1. triclinic SnPtTa₄S₁₂ (space group P1̄): r²SCAN+D3(BJ) ΔE_f -0.98 eV atom⁻¹
2. tetragonal indium phosphide (InP) (space group P4₂/mnm): r2SCAN ΔE_f -0.31 eV atom⁻¹ [measured: InP (F-43m): formation enthalpy = -88.7 kJ/mol (298 K)]
3. orthorhombic CrRh₂ (space group Cmcm): LDA ΔE_f -0.12 eV atom⁻¹
4. orthorhombic EuIrSn₂ (space group Cmcm): PET-OMat-S (machine-learned potential) ΔE_f -0.63 eV atom⁻¹
5. monoclinic Hf₅SSe₈Te (space group Cm), two-dimensional (2D) nanosheet, 1L: r²SCAN+D3(BJ) ΔE_f -1.44 eV atom⁻¹
6. A15 Ta3Au (space group Pm-3n): PET-OMAD-S (machine-learned potential) ΔE_f -0.08 eV atom⁻¹
7. rhombohedral Ti₃Nb₃Pt₂ (space group R32): SOGGA ΔE_f -0.60 eV atom⁻¹
8. Sc3P2 (space group Pnma): HSE06 (remark: doubtful: it includes the strain energy of another functional's geometry) ΔE_f -1.43 eV atom⁻¹